Calculated properties

gas-phase reaction Zn(dmap)2 + H2O → Zn(OH)(dmap) + Hdmap, dmap: 1-dimethylamino-2-propoxo by PBE0-D3(BJ) (remark: not checked against measurements; the saddle lies below the separated products; the reactants first form a complex; the barrier from the reactants' complex may be much higher) -> single-step enthalpy barrier at 298 K from separated reactants -30.2 kJ/mol, entropic term ΔS‡ of the one-step barrier at 298 K and 1 bar, measured from separated reactants -159 J/(mol K)
sinoite (Si₂N₂O), antisite N on the O sublattice, charge +1, spin 1, about Cs symmetry, nucleus: O with 2 Si at 1.62 to 1.63 Å, 5.18 Å from the atom with the most spin, mean of 2 alike by PBEsol on HSE06 geometries (remark: HSE06, which gave the structure, may spread the hole too far) -> ¹⁷O isotropic hyperfine coupling constant -2.11 MHz, anisotropic ¹⁷O hyperfine coupling constant b (A∥ = a + 2b) -0.58 MHz, quadrupolar coupling constant χ of oxygen-17 -4.97 MHz, local spin population from Voronoi analysis 0.007 electrons
a-TiO₂ with an OH site density of 4.1 sites/nm², reaction OH* + BuSH → SBu* + H2O (BuSH = butanethiol), supercell area of 1.46 nm² by r2SCAN+rVV10 (remark: one patch of a glass that a learned potential made) -> q_Bader of the reacting O atom at the transition state -1.19 e, q_Bader of the reacting S atom at the transition state -0.46 e, q_Bader of the reacting H atom at the transition state 0.50 e
Ga adatom on free-standing monolayer GaTe by r2SCAN+rVV10 (remark: not checked against measurements) -> formation energy in the neutral charge state (μ_Ga from bulk Ga) 1.96 eV, formation energy in charge state 0 with the chemical potentials at the Ga-rich limit 1.96 eV, formation energy in charge state 0 with the chemical potentials at the Te-rich limit 2.68 eV
fluorine-covered silicon (001) 2×1 surface, reaction H2(g) + F* → H* + HF(g) (exchange with a surface group; the two bonds swap partners) at a surface Si atom, surface supercell of 2.36 nm² by RPBE//r2SCAN+rVV10 (remark: not checked against measurements) -> ΔE_ads before reaction (negative if bound) 0.06 eV, reaction energy ΔE, separated reactants → separated products 0.75 eV, ΔE_rxn from the separated reactants to the adsorbed products, prior to desorption 0.74 eV, E_des (product) 0.01 eV
bare Pnma-NiSi(010) (shortest cell edge along b), I atom (in I2Si; bonded to Si, and to Ni of the surface; one of 2 alike) of reacted SiI4 (split into I2Si (on Ni and Si) and 2 × I (on Ni and Si)), surface coverage 0.89 nm⁻² by r2SCAN ΔSCF on r2SCAN+rVV10 geometries (remark: its lab check passed, but had no case like this; the thin slab distorts; the surface is metastable, as it has a lower form; other products may be lower) -> binding energy Eb of the iodine 3d5/2 level with respect to the Fermi energy after calibration to one experimental line 619.65 eV
pristine Cu(111), C atom (bonded to 3 H and C) of intact adsorbed Si(nPr)(OMe)3, surface coverage 0.67 nm⁻² by r2SCAN ΔSCF on r2SCAN+rVV10 geometries (remark: its lab check passed, but had no case like this; the hole is probably overscreened in this small cell) -> binding energy Eb of the carbon 1s level with respect to the Fermi energy after calibration to one experimental line 285.06 eV
amorphous InGaZnO4 of low density (5.24 g/cm³), O atom (bonded to 1 In, 1 Ga and 1 Zn at 1.91 to 2.17 Å), defect-free, quenched sample 1 by r2SCAN with semicore states (remark: such values missed their lab check; a learned potential made the glass) -> ¹⁷O C_Q 4.65 MHz
alpha-quartz SiO2 (P3221), Ga on Si's site next to interstitial H, charge -1, spin 1/2, about C1 symmetry, nucleus: Ga with 3 O at 1.82 to 1.93 Å, part of the defect and with the most spin by DD-PBE0 on HSE06 geometries (remark: this charge is never the stable one; the isotropic part lacks core polarization) -> isotropic hyperfine parameter a(⁶⁹Ga) 4509 MHz, dipolar hyperfine coupling T(⁶⁹Ga) (A∥ = A_iso + 2T) 97.6 MHz
beta-Si₃N₄, Si-site Ge paired with a N-site vacancy, charge -2, spin 1/2, on the N site with 3 Si at a mean 1.74 Å, about Cs symmetry, nucleus: N with 3 Si at 1.71 to 1.75 Å, 4.63 Å from the atom with the most spin, mean of 2 alike by r2SCAN on HSE06 geometries -> e²Qq/h (¹⁴N) -2.06 MHz, local spin population from Voronoi analysis 0.005 electrons
gaseous Ru(acac), name: (acetylacetonato)ruthenium by ωB97M-V without VV10//ωB97X-D3(BJ) (remark: a ground state's spin is unsure) -> electric dipole moment 0.86 D
CoSi2 (Fm-3m), free-standing 1.24 nm thick (100) film, 9 atomic layers, both faces Si-terminated, 300 K, current along [001] by PBEsol on rescaled r2SCAN geometries (remark: not checked against measurements) -> ballistic conductance normalised to width 14.9 G₀/nm, ballistic conductance per unit cross-sectional area 0.929 ×10¹⁵ S/m², bulk-normalized ballistic conductance per area 1.15, bulk-normalized conductivity (CRTA, same τ as bulk) 0.940
amorphous In-Ga-Zn oxide (In:Ga:Zn = 4:2:3), O atom (neighbours Ga at 1.83 Å (which has 4 O), Zn at 1.88 Å (4 O), In at 2.02 Å (5 O)), defect-free, quenched sample 2, 1 eV broadening, energy scale calibrated to ZnO's measured peak by LAK with a full core hole on r2SCAN geometries (remark: such values missed their lab check; a learned potential made the glass) -> oxygen K-edge photoabsorption onset (defined by σ reaching 0.25 Mb) 531.98 eV, centroid energy of the O K-edge absorption spectrum between 528 and 548 eV 538.78 eV, energy position of peak 1 of 2 in the O K-edge X-ray absorption near-edge structure 536.1 eV, O K-edge absorption peak energy (2nd of 2 peaks) 545.0 eV
wurtzite-structure Al₀.₆₇Sc₀.₃₃N with 8.33% of its cation sites occupied by Y, (0001) monodomain film, in-plane biaxial strain -3%, a single quasi-random Al₂₈Sc₁₆Y₄N₄₈ configuration by r2SCAN+rVV10 (remark: not checked against measurements) -> elastic constant C11 291 GPa, elastic constant C12 162 GPa, elastic constant C13 130 GPa, elastic constant C33 258 GPa, elastic constant C44 71 GPa
SiH₂OH(ads) → SiHOH(ads) + H(ads) on Si-terminated tetragonal MoSi₂(112) by rev-vdW-DF2 (remark: the barrier may be too low, as DFT didn't follow the whole path) -> Si-H bond length in the transition state (breaking bond) 1.80 Å, imaginary frequency of the transition state (magnitude, rigid slab) 286 cm⁻¹, q_Bader(ads) at the TS -0.02 e, change in forward activation energy on including zero-point energy -0.05 eV
bare C54-TiSi2(001), HfCl4 adsorbed on a full inhibitor layer of trimethoxy(propyl)silane (bound by Si(nPr)(OMe)3 → SiC5H13O2* + CH3O*; 1.3 per nm²), less one molecule per cell,, 1.57 nm² cell, gas at 10 Pa by transition-state theory on r2SCAN+rVV10 (remark: not checked against measurements; the slab has a lower form; with estimated vibrations) -> log10(equilibrium coverage) of the molecularly adsorbed species at 250 °C, as a fraction of sites and with reactions neglected 0.0
Ta-doped 2H-MoSe₂ monolayer (free-standing) with Ta replacing Mo and a neighbouring adsorbed H atom by rev-vdW-DF2 (remark: the same atoms are lower as another defect; such values missed their lab check) -> (0/−) defect level above the top of the valence band 1.66 eV, (0/−) defect level below the bottom of the conduction band -0.17 eV, (0/-1) transition level referenced to vacuum -3.88 eV
a 2-atom Al cluster on Al(111), lowest flat-lying form by r2SCAN+rVV10 -> smallest Al-Al separation within the cluster 2.64 Å, distance to the nearest surface Al atom 2.62 Å, cluster net spin magnetic moment from Hirshfeld analysis 0.0 μB, adhesion energy of the cluster to the support, without cluster relaxation energy (positive = attractive) 4.51 eV
Ru_i in a-SiBCN:H (8% H), charge state +1, EF at midgap, averaged over the lowest-energy site of each cell by HSE06 on r2SCAN geometries (remark: not checked against measurements; the glass is a bond-switching model; the guest binds to a flaw of the glass in some cells; charge or spin leaves the guest in some cells; the glass settled further in some cells) -> solution energy relative to a free Ru atom -4.42 eV
the reaction SiHCl* → SiCl* + H* on W(110) by r2SCAN+rVV10//rev-vdW-DF2 (remark: the same calculation in rev-vdW-DF2 missed its lab check) -> activation energy (Ea) relative to the adsorbed reactant state 0.02 eV
Rh(211) (stepped surface) with I on one top-plane Rh site, off-site relaxation of I by RPBE on rescaled rev-vdW-DF2 geometries (remark: the same calculation in rev-vdW-DF2 missed its lab check on pure metals) -> formation energy of substitutional I on the Rh site relative to HI(g) − 1/2 H₂(g) and Rh(s) -1.47 eV, ΔE_seg (this site minus the equivalent site at 4.5 Å depth) -4.39 eV
gas-phase dissociative ionization e⁻ + Nb(NtBu)H3 → NbH3⁺ + NtBu + 2 e⁻ by ωB97M-V//ωB97X-D3(BJ) (remark: not checked against measurements; unsure, as CCSD(T) disagrees) -> thermodynamic energy threshold E_thr at 0 K 13.78 eV
Ni(CH₃N(CH₃)CH₂CHN(CH₃)CH₃)* → Ni* + CH₃N(CH₃)CH₂CHN(CH₃)CH₃* on NiAl(110) (mixed Al/Ni termination) by optB88-vdW//rev-vdW-DF2 (remark: the same calculation in rev-vdW-DF2 missed its lab check; the saddle has no imaginary mode on a rigid slab; DFT didn't follow the whole path) -> activation energy (Ea) relative to the adsorbed reactant state 1.21 eV
interstitial hydrogen in amorphous gallium zinc oxide (Ga:Zn = 2:1), S5 (168-atom structural model) by r2SCAN + transition-state theory (remark: a learned potential made the glass; the activation energy is too high, to judge by measurements) -> base-10 logarithm of the defect diffusivity in cm²/s at 100 °C, Fermi energy at the conduction band edge, with trapping at charge -1 -18.7, base-10 logarithm of the defect diffusivity in cm²/s at 200 °C, Fermi energy at the conduction band edge, with trapping at charge -1 -15.0, base-10 logarithm of the defect diffusivity in cm²/s at 300 °C, Fermi energy at the conduction band edge, with trapping at charge -1 -12.7, base-10 logarithm of the defect diffusivity in cm²/s at 400 °C, Fermi energy at the conduction band edge, with trapping at charge -1 -11.0
clean bixbyite Y₂O₃(111) surface, C atom (in C2H3O2; bonded to 2 O and C) of reacted acetic acid (split into C2H3O2 (on Y) and H (on O)), surface coverage 0.52 nm⁻² by HSE06 ΔSCF on r2SCAN+rVV10 geometries (remark: not checked against measurements; other products may be lower; less sure, as electrons probably drifted into a level that the hole pulls down) -> ΔEB(C 1s) relative to C coordinated by 2 O and one C in AcOH gas -1.58 eV
decomposition of adsorbed Ir(CH₃NC(CH₃)NCH₂)(CO)₂ to adsorbed Ir(CO)₂ and CH₃NC(CH₃)NCH₂ species on the Al/Ir-terminated (110) surface of IrAl by RPBE//rev-vdW-DF2 (remark: this method puts whole depositions too far uphill) -> reaction energy with each species adsorbed separately -0.76 eV
zircon (ZrSiO₄), interstitial Cu atom by r2SCAN with HSE06 band edges (remark: a lower state may be missing; the carriers may be the host's own) -> zero-phonon energy for electron capture at a centre of charge +2 4.37 eV, Franck-Condon shift dFC for capture of an electron by a center of charge +2 1.29 eV, ⟨ħω⟩ (e⁻ capture, initial q = +2) 67 meV, classical barrier for nonradiative electron capture in the +2 charge state 1.84 eV, emission linewidth at 300 K for electron capture by the +2 charge state 0.75 eV
corundum (Al₂O₃), Al-site Cr, M_tot = 2 μ_B at q = +1, M_tot = 3 μ_B at q = 0 by DFT (r2SCAN) (remark: such values missed their lab check) -> reorganization energy in charge state +1, from the optimized geometry of charge state 0 0.99 eV, Huang-Rhys parameter for charge state +1, from the relaxed geometry of charge state 0 11, ħΩ (charge +1, +1/0 configuration coordinate) 80 meV, reorganization energy in charge state 0, from the optimized geometry of charge state +1 1.07 eV, Huang-Rhys parameter for charge state 0, from the relaxed geometry of charge state +1 12, ħΩ (charge 0, +1/0 configuration coordinate) 83 meV
gaseous Mo(NtBu)Cl⁺, cation of: (tert-butylimido)chloromolybdenum by ωB97M-V//ωB97X-D3(BJ) -> ground-state multiplicity 3
O atom transfer from adsorbed OSiO to the Al-terminated Al₃Ti(110) surface, leaving SiO* by harmonic transition-state theory on rev-vdW-DF2 (remark: this method missed its lab check on barriers) -> log₁₀(k_−1/s⁻¹), reverse step, per site with θ = 1 for each reacting adsorbate, T = 300 °C 9.0
tetragonal Sr₃Hg₂ (P4/mbm), DFT-r2SCAN optimised crystal structure by DFT (r2SCAN) (remark: a lower, magnetic state may exist) -> vF (Fermi-surface average) 4.13 ×10⁵ m/s
the reaction H2* → 2 H* on Ru(0001) precovered with 2.9 tmm per nm², 1.02 nm² cell, tmm: trimethylenemethane by harmonic transition-state theory on RPBE//rev-vdW-DF2 -> log₁₀(k_−1/s⁻¹), reverse step, per site with θ = 1 for each reacting adsorbate, T = 300 °C 8.7, log10 of the reactive sticking probability at 300 °C, assuming no blocking by the layer -3.1